DFT results

Calculations on Si$_2$H$_6$ adsorbed at the bare (100) facet of TiN (coverage 0.86 per nm², intact) with rev-vdW-DF2 (remark: the same calculation in r2SCAN+rVV10 missed its lab check) yield a ΔE$_{ads}$ (negative means binding) of -0.86 eV.
With RPBE-D3//r2SCAN+rVV10, we obtain for Cl$_2$ adsorption on the bare alpha-quartz SiO$_2$(0001) slab capped by siloxane bridges (coverage 0.70 per nm², intact) (remark: not checked against measurements) a ΔE$_{ads}$ (negative means binding) of -0.19 eV.
With ωB97M-V//r2SCAN+rVV10, we obtain for tBuCOOH adsorbed on bare α-MoO3(010) (coverage 0.77 per nm², intact) a ΔE$_{ads}$ (negative means binding) of -0.55 eV.
Calculations on NH3 adsorbed on fluorinated rutile GeO2(110), with 5.6 terminal F and 5.6 bridging F per nm² (coverage 0.93 per nm², intact) with ωB97M-V//r2SCAN+rVV10 (remark: not checked against measurements; depends on the slab's thickness) yield a ΔE$_{ads}$ (negative means binding) of -0.34 eV.
Calculations on Ru(EtCp)2 adsorbed on fluorinated β-Ga2O3(010), with 2.9 terminal F and 8.7 bridging F per nm² (coverage 0.73 per nm², intact) with ωB97M-V//r2SCAN+rVV10 (remark: not checked against measurements; the surface is metastable, as it has a lower form; a bond of the surface opens) yield a ΔE$_{ads}$ (negative means binding) of -1.79 eV.
Calculations on SiI4 adsorbed on fluorinated monoclinic HfO2(-111), with 18.3 F per nm² (coverage 0.76 per nm², intact) with ωB97M-V//r2SCAN+rVV10 (remark: not checked against measurements; the surface is metastable, as it has a lower form) yield a ΔE$_{ads}$ (negative means binding) of -0.68 eV.
With rev-vdW-DF2//r2SCAN+rVV10, we obtain for Bi(OtBu)3 adsorbed on hydroxylated α-Al2O3(0001), with 15.3 bridging OH per nm² (coverage 0.73 per nm², intact) (remark: not checked against measurements) a ΔE$_{ads}$ (negative means binding) of -1.62 eV.
With vdW-DF2, we obtain for MeSO3H adsorbed on W(110), with half a layer of O in threefold hollows (2×1) (coverage 0.88 per nm², intact) (remark: not checked against measurements; at best metastable, as a reacted form is lower in r2SCAN+rVV10) a ΔE$_{ads}$ (negative means binding) of -0.82 eV.